First-principles data

ferromagnetic Ni(111) with one Ni atom at a depth of 4.0 Å replaced by Zr | r2SCAN+rVV10 on rescaled rev-vdW-DF2 geometries (remark: the same calculation in rev-vdW-DF2 missed its lab check on pure metals) | E_sub (Zr from Zr(s), Ni to FM Ni(s)) -0.40 eV
Nb substituting for one Ti atom 1.3 Å beneath the Si-terminated (021) surface of C49-TiSi2, axes a < c < b | BEEF-vdW on rescaled rev-vdW-DF2 geometries (remark: the same calculation in rev-vdW-DF2 missed its lab check on pure metals; the real surface would probably be partly covered by its own adatoms) | ΔE_sub (Nb from Nb(s), Ti to Ti(s)) 0.19 eV | E_segr from a like site at 4.5 Å depth to this site (negative if exothermic) -0.07 eV
Zr in place of one Ru atom 3.0 Å below the Ru(10-10) surface | rev-vdW-DF2 (remark: this method missed its lab check on pure metals) | ΔE_sub (Zr from Zr(s), Ru to Ru(s)) -0.66 eV | E_segr from a like site at 4.6 Å depth to this site (negative if exothermic) -0.24 eV
Sb_Ti in TiSi(210) (Si/Ti-terminated, site depth 0.8 Å), axes b < c < a, Sb relaxes off the site | RPBE on rescaled rev-vdW-DF2 geometries (remark: the same calculation in rev-vdW-DF2 missed its lab check on pure metals) | formation energy of substitutional Sb at the Ti site relative to SbH3(g) − 3/2 H2(g) and Ti(s) 1.23 eV | E_segr from a like site at 5.1 Å depth to this site (negative if exothermic) -2.60 eV
Mg in place of one Mo atom 2.5 Å below the Mo(111) surface | BEEF-vdW on rescaled rev-vdW-DF2 geometries (remark: the same calculation in rev-vdW-DF2 missed its lab check on pure metals) | ΔE_sub (Mg from Mg(s), Mo to Mo(s)) 1.28 eV | E_segr from a like site at 5.2 Å depth to this site (negative if exothermic) 0.01 eV
Zr_W substitutional defect in amorphous Ta40W35Si25, mean over sites | RPBE on r2SCAN geometries (remark: not checked against measurements; a learned potential made the glass; only 2 sites gave a value) | substitutional defect formation energy (bulk Zr and bulk W reservoirs) -0.12 eV
one Ir atom filling a single Al vacancy 4.3 Å beneath the Al/Rh-terminated (110) facet of RhAl | rev-vdW-DF2 (remark: this method missed its lab check on pure metals) | ΔE_sub (Ir from Ir(s), Al to Al(s)) 3.66 eV
one Ge atom filling a single Ni vacancy 1.6 Å beneath the Ni/Si-terminated (010) facet of NiSi, axes b < a < c, Ge relaxes off the site | RPBE on rescaled rev-vdW-DF2 geometries (remark: the same calculation in rev-vdW-DF2 missed its lab check on pure metals; metastable, as a structure with a displaced host atom lies lower) | E_sub (Ge from Ge(s), Ni to FM Ni(s)) 2.25 eV | E_segr from a like site at 5.0 Å depth to this site (negative if exothermic) -0.81 eV
Si on Ni's site in amorphous Ni50Zr50, mean over sites | PBEsol on r2SCAN geometries (remark: not checked against measurements; a learned potential made the glass; only 2 sites gave a value) | substitutional defect formation energy (bulk Si and bulk Ni reservoirs) -0.75 eV
I substituted for one Si atom 0.6 Å below the Si-terminated hexagonal MoSi2(10-11) surface, I relaxes off the site | RPBE on rescaled rev-vdW-DF2 geometries (remark: the same calculation in rev-vdW-DF2 missed its lab check on pure metals) | I-for-Si substitutional energy with μ(I) = E(HI, gas) − ½E(H2, gas) and μ(Si) = E(solid Si) per atom -0.08 eV | E_segr from a like site at 4.5 Å depth to this site (negative if exothermic) -5.09 eV
Pt_Ru substitutional defect in amorphous Ru50Ti50, mean over sites | RPBE on r2SCAN geometries (remark: not checked against measurements; a learned potential made the glass) | substitutional defect formation energy (bulk Pt and bulk Ru reservoirs) -0.86 eV
one Ni atom filling a single Si vacancy 2.6 Å beneath the Si/Ti-terminated (0001) facet of Ti5Si3 | rev-vdW-DF2 (remark: this method missed its lab check on pure metals) | substitution energy relative to bulk Si and ferromagnetic bulk Ni 1.29 eV | E_segr from a like site at 5.1 Å depth to this site (negative if exothermic) -0.30 eV
Zn in place of one Ta atom 0.6 Å below the N-terminated ε-TaN(10-11) surface | RPBE on rescaled rev-vdW-DF2 geometries (remark: the same calculation in rev-vdW-DF2 missed its lab check on pure metals) | ΔE_sub (Zn from Zn(s), Ta to Ta(s)) 1.58 eV | E_segr from a like site at 3.7 Å depth to this site (negative if exothermic) -2.09 eV
La_Ni substitutional defect in amorphous Ni50Ta50, mean over sites | r2SCAN (remark: not checked against measurements; a learned potential made the glass; only 2 sites gave a value) | substitutional defect formation energy (bulk La and bulk Ni reservoirs) 3.46 eV
Ta_Hf substitutional defect in amorphous Hf41Si11N48, mean over sites | PBEsol on r2SCAN geometries (remark: not checked against measurements; a learned potential made the glass) | substitutional defect formation energy (bulk Ta and bulk Hf reservoirs) 1.34 eV
Zr-doped Pt(111) (one substitutional Zr in the topmost layer) | rev-vdW-DF2 (remark: this method missed its lab check on pure metals) | ΔE_sub (Zr from Zr(s), Pt to Pt(s)) -3.89 eV | E_segr from a like site at 4.6 Å depth to this site (negative if exothermic) 0.50 eV